First-principles data

Crystal; Symmetry; System; Functional; Result
CuAl₅; #123; -; HSE06; density of states within about 0.4 eV of the Fermi level 0.294 states/eV per atom
Cr₃Au; #223; -; r2SCAN; density of states within about 0.4 eV of the Fermi level 1.078 states/eV per atom
chromium; #229; -; r2SCAN; density of states within about 0.4 eV of the Fermi level 0.680 states/eV per atom
PtAuAl; #65; (1+1) SL; PBEsol; density of states within about 0.4 eV of the Fermi level 0.305 states/eV per atom
Ca₂Pd₂Ga; #43; -; HSE06; density of states within about 0.4 eV of the Fermi level 0.374 states/eV per atom
Hf₂IrPdSi₂; #26; (1+1) SL; LDA; density of states within about 0.4 eV of the Fermi level 0.517 states/eV per atom
Sr₂Ag₂AsBi; #156; -; HSE06; density of states within about 0.4 eV of the Fermi level 0.023 states/eV per atom
ZrTiNi4; Cmmm; -; TM; density of states within about 0.4 eV of the Fermi level 0.935 states/eV per atom
ThSi2-type uranium disilicide; -; -; r2SCAN; "density of states within about 0.4 eV of the Fermi level 1.866 states/eV per atom; shear modulus (Hill average) 76.67 GPa; Young's modulus (Hill average) 195.8 GPa; elastic constant C11 216.4 GPa; elastic constant C12 130.0 GPa; elastic constant C13 96.22 GPa"
cubic perovskite CaNbO₃; #221; -; TPSS; density of states within about 0.4 eV of the Fermi level 0.241 states/eV per atom
W2IrCo; P4/mmm; -; r2SCAN; density of states within about 0.4 eV of the Fermi level 0.524 states/eV per atom
InSb; P4/nmm; -; HSE06; density of states within about 0.4 eV of the Fermi level 0.257 states/eV per atom